DFT results

crystal	case	theory	remark	result
clean TiN(100)	bis(cyclopentadienyl)ruthenium adsorbed on a full inhibitor layer of acetylacetone (enol) (bound by Hacac → C5H7O2* + ½ H2; 3.4 per nm²), less one molecule per cell,, lateral cell area 1.78 nm², under 10 Pa of gas	transition-state theory on optB88-vdW//r²SCAN+rVV10	not checked against measurements; with estimated vibrations	log10 of the equilibrium site occupancy (fraction of sites) by the intact molecule at 250 °C, neglecting reactions -6.6
amorphous TiO2 with 4.1 OH per nm²	aniline adsorbed, 1.46 nm² cell, gas at 10 Pa	transition-state theory on optB88-vdW//r²SCAN+rVV10	not checked against measurements; one patch of a glass that a learned potential made	log10 of the equilibrium site occupancy (fraction of sites) by the intact molecule at 250 °C, neglecting reactions -1.7
bare W(110)	(cyclopentadienyl)tris(dimethylamido)hafnium adsorbed on a full inhibitor layer of 2,2,6,6-tetramethyl-3,5-heptanedione (enol) (bound by Hthd → C11H19O2* + ½ H2; 1.3 per nm²), 1.48 nm² cell, gas at 10 Pa	transition-state theory on r²SCAN+rVV10	not checked against measurements; with estimated vibrations	log10 of the equilibrium site occupancy (fraction of sites) by the intact molecule at 250 °C, neglecting reactions -8.6
OH-terminated a-Ta2O5 (4.7 groups/nm²) following O–H* + Ru(C5H4C2H5)2(g) → O–Ru(C5H4C2H5)* + C5H5C2H5(g)	H2 adsorbed, lateral cell area 1.27 nm², under 10 Pa of gas	transition-state theory on r²SCAN+rVV10	not checked against measurements; one patch of a glass that a learned potential made; the adsorbed molecule has a nearly broken bond; the slab has a lower form	log10 of the equilibrium site occupancy (fraction of sites) by the intact molecule at 250 °C, neglecting reactions -6.3
bare cobalt(0001)	bis(ethylcyclopentadienyl)ruthenium adsorbed on a full inhibitor layer of acetylacetone (enol) (bound by Hacac → C5H7O2* + ½ H2; 2.7 per nm²), lateral cell area 1.47 nm², under 10 Pa of gas	transition-state theory on optB88-vdW//r²SCAN+rVV10	not checked against measurements; with estimated vibrations	log10 of the equilibrium site occupancy (fraction of sites) by the intact molecule at 250 °C, neglecting reactions -6.0
methyl-functionalized amorphous SiO2 (model of SiOCH) with 2.8 Si-CH3/nm² and 1.4 OH/nm²	1,3-dimethylimidazol-2-ylidene adsorbed, lateral cell area 1.45 nm², under 10 Pa of gas	transition-state theory on optB88-vdW//r²SCAN+rVV10	not checked against measurements; one patch of a glass that a learned potential made; the slab may have a lower form	log10 of the equilibrium site occupancy (fraction of sites) by the intact molecule at 250 °C, neglecting reactions -0.5
a-HfO2 slab with 6.7 surface OH per nm²	tetrakis(tert-butoxo)hafnium adsorbed on a full inhibitor layer of acetic acid (bound by AcOH + OH* → C2H3O2* + H2O; 6.7 per nm²), lateral cell area 1.19 nm², under 10 Pa of gas	transition-state theory on HSE06-D3(BJ)//r²SCAN+rVV10	not checked against measurements; crowded by its periodic images; one patch of a glass that a learned potential made; with estimated vibrations	log10 of the equilibrium site occupancy (fraction of sites) by the intact molecule at 250 °C, neglecting reactions -9.0
a-Si3N4 with an areal density of 4.3 per nm² for NH2 and 4.3 per nm² for NH	MoO2Cl2 adsorbed on a full inhibitor layer of dichlorodimethylsilane (bound by SiMe2Cl2 + H* → SiC2H6Cl* + HCl; 2.6 per nm²), lateral cell area 1.16 nm², under 10 Pa of gas	transition-state theory on rev-vdW-DF2//r²SCAN+rVV10	not checked against measurements; one patch of a glass that a learned potential made; the slab has a lower form; with estimated vibrations	log10 of the equilibrium site occupancy (fraction of sites) by the intact molecule at 400 °C, neglecting reactions -10.6
native oxide of tungsten, modeled as amorphous WO3 with 4.1 OH per nm²	MoO2Cl2 adsorbed on a full inhibitor layer of ethanol (bound by EtOH + OH* → C2H5O* + H2O; 3.4 per nm²), lateral cell area 1.46 nm², under 10 Pa of gas	transition-state theory on optB88-vdW//r²SCAN+rVV10	not checked against measurements; one patch of a glass that a learned potential made; with estimated vibrations	log10 of the equilibrium site occupancy (fraction of sites) by the intact molecule at 400 °C, neglecting reactions -7.1
a-Al2O3 slab with 7.2 surface OH per nm²	methoxo(methyl)bis(methylcyclopentadienyl)hafnium adsorbed, lateral cell area 2.22 nm², under 10 Pa of gas	transition-state theory on r²SCAN+rVV10	not checked against measurements; includes a rearrangement of the surface; one patch of a glass that a learned potential made; the slab has a lower form	log10 of the equilibrium site occupancy (fraction of sites) by the intact molecule at 250 °C, neglecting reactions -6.0
bare ruthenium(0001)	dicarbonyl(cyclopentadienyl)(ethyl)ruthenium adsorbed on a full inhibitor layer of acetylacetone (enol) (bound by Hacac → C5H7O2* + ½ H2; 2.5 per nm²), lateral cell area 1.57 nm², under 10 Pa of gas	transition-state theory on rev-vdW-DF2//r²SCAN+rVV10	not checked against measurements; with estimated vibrations	log10 of the equilibrium site occupancy (fraction of sites) by the intact molecule at 250 °C, neglecting reactions -8.2
bare Mo(110)	tetrakis(dimethylamido)molybdenum adsorbed on a full inhibitor layer of acetic acid (bound by AcOH → C2H3O* + O* + ½ H2; 3.9 per nm²), 1.54 nm² cell, gas at 10 Pa	transition-state theory on rev-vdW-DF2//r²SCAN+rVV10	not checked against measurements; the adsorbed precursor is ionized, so this holds only at about one per cell; with estimated vibrations	log10 of the equilibrium site occupancy (fraction of sites) by the intact molecule at 250 °C, neglecting reactions -5.2
hydroxylated monoclinic ZrO2(-111) with 4.5 bridging OH nm⁻²	bis(ethylcyclopentadienyl)ruthenium adsorbed on a full inhibitor layer of trimethoxy(propyl)silane (bound by Si(nPr)(OMe)3 + H* → SiC5H13O2* + CH4O; 2.3 per nm²), lateral cell area 1.33 nm², under 10 Pa of gas	transition-state theory on ωB97M-V//r²SCAN+rVV10	not checked against measurements; with estimated vibrations	log10 of the equilibrium site occupancy (fraction of sites) by the intact molecule at 250 °C, neglecting reactions -7.7
bare TiSi2(001) in the C54 phase	MoCl5 adsorbed on a full inhibitor layer of butanal (bound by butanal → C4H7O* + H*; 3.8 per nm²), lateral cell area 1.57 nm², under 10 Pa of gas	transition-state theory on r²SCAN+rVV10	not checked against measurements; the inhibitors move aside, over an unknown barrier; the slab has a lower form; with estimated vibrations	log10 of the equilibrium site occupancy (fraction of sites) by the intact molecule at 400 °C, neglecting reactions 0.0
AlN(0001) with 3/4 ML NH2 and 1/4 ML NH3 on the top-layer Al atoms	dicarbonyl(methylcyclopentadienyl)(nitrosyl)molybdenum adsorbed, lateral cell area 1.00 nm², under 10 Pa of gas	transition-state theory on ωB97M-V//r²SCAN+rVV10	not checked against measurements; the polar slab has an unscreened field	log10 of the equilibrium site occupancy (fraction of sites) by the intact molecule at 250 °C, neglecting reactions -7.3
bare copper(111)	H2O adsorbed on a full inhibitor layer of HCOOH (bound by HCOOH → CHO2* + ½ H2; 6.7 per nm²), lateral cell area 1.48 nm², under 10 Pa of gas	transition-state theory on r²SCAN+rVV10	this method missed its lab check on layers' densities and losses; includes a rearrangement of the surface	log10 of the equilibrium site occupancy (fraction of sites) by the intact molecule at 250 °C, neglecting reactions -6.6